RPBE on r2SCAN geometries predicts that an Pt atom inserted into amorphous TiB$_2$ (initially placed in the largest voids and relaxed, averaged over sites) (remark: not checked against measurements; a learned potential made the glass; the glass settled further at some sites; an estimate, as the glass settled further at some sites) has an E$_{sol}$ vs. bulk Pt of -0.54 eV.
r2SCAN molecular dynamics gives one impact of a neutral 35 eV Ar atom on free monolayer of h-BN (incident along the normal, aimed at a point 0.1 Å from the highest B atom, on a line that passes 0.10 Å from B at the top and 1.38 Å from N at the top, slab at 0 K, depths below the host's highest atom, negative above it) (remark: one trajectory, not a mean) a potential energy change at 1 fs of -0.03 eV, a potential energy change at 6 fs of 0.11 eV, a potential energy change at 11 fs of 1.44 eV, a potential energy change at 16.3 fs of 7.70 eV, a potential energy change at 21.1 fs of 17.39 eV and a potential energy change at 24.5 fs of 15.91 eV.
HSE gives C on Si's site with added F near the interface of SiO2 on the polar faces of 4H-SiC (3.2 Å into the 4H-SiC from interface 1, the Si face, (0001), of 4H-SiC against SiO2) (remark: one site in one model; its depth differs with its charge; this method missed its lab check) a C$\bar{1}$3 isotropic hyperfine constant (A$_{iso}$) on the maximum-spin atom, charge state 0 of 105.0 MHz.
HSE06 on r2SCAN geometries predicts that an O atom (bonded to 4 In; 3.74 Å from the defect) at an O vacancy with one H 2.7 Å away (charge -1; as H on metal; the missing O was bonded to 4 In; the metals nearest to the vacant site are In at 1.9 Å, In at 2.3 Å, In at 2.6 Å, In at 2.7 Å and In at 2.8 Å) in In-Ga-Zn oxide (amorphous, 3:1:1 metal atomic ratio) (remark: such values missed their lab check; a learned potential made the glass; it may ionize in a larger cell; metals trap two of the electrons, and in HSE06 such forms are almost never as stable as charge +1) has a ¹⁷O quadrupole coupling C_Q (eQV_zz/h) of -2.34 MHz.
HSE gives calcium substituting for lanthanum complexed with hafnium substituting for aluminum in rhombohedral AlLaO$_3$ (lowest-energy configuration for each charge state) (remark: rough, as the host's stress is far from linear; depends on the cell's size; not checked against measurements) a pressure derivative of the (+1/0) level position above the valence-band maximum of -6 meV/GPa and a shift per unit pressure of the (+1/0) trap depth measured from the conduction band edge, E$_C$ − E$_T$ of -3 meV/GPa.
r²SCAN gives Ca on Hf's site next to a vacancy of O in monoclinic HfO2 in P21/c (charge -2, on the O site with 3 Hf at 2.04 to 2.14 Å) (remark: the vacancy's electrons may be shared out unevenly) a Q_O (Bader, single atom at r = 2.3 Å from the defect centre) of -1.30 e, a Q_O (Bader, single atom at r = 2.4 Å from the defect centre) of -1.29 e, a Q_O (Bader, single atom at r = 2.5 Å from the defect centre) of -1.35 e, a Q_Hf (Bader, single atom at r = 2.6 Å from the defect centre) of 2.17 e, a Q_O (Bader, single atom at r = 2.6 Å from the defect centre) of -1.34 e and a Q_Hf (Bader, single atom at r = 2.8 Å from the defect centre) of 1.96 e.
r²SCAN predicts that an O atom (bonded to 1 In, 1 Ga and 2 Zn; 2.97 Å from the defect) at an O vacancy holding one H (charge +1; as H on metal; the missing O was bonded to 2 In and 2 Zn; nearest metals Zn at 2.0 Å, In at 2.1 Å, In at 2.4 Å, Zn at 2.5 Å and Zn at 3.5 Å) in In-Ga-Zn oxide (amorphous, 2:1:3 metal atomic ratio) (remark: not checked against measurements; a learned potential made the glass; without the cell's charged background, about 0.2 eV higher per unit of positive charge; with the core hole its sign may differ) has a ΔE$_B$(O 1s, initial state) with respect to the pristine-film O average of 0.74 eV and an initial-state O 1s core-level binding energy shift relative to the same atom in the defect-free structure of 0.06 eV.
HISS + transition-state theory with r2SCAN prefactors gives interstitial H in amorphous In-Ga-Zn oxide (In:Ga:Zn = 1:1:2) (162-atom sample no. 8) (remark: a learned potential made the glass; the activation energy is too high, to judge by measurements) a log10 of the defect diffusion coefficient in cm²/s for charge state +1 at 100 °C of -16.8 and a log10 of the defect diffusion coefficient in cm²/s for charge state +1 at 400 °C of -10.0.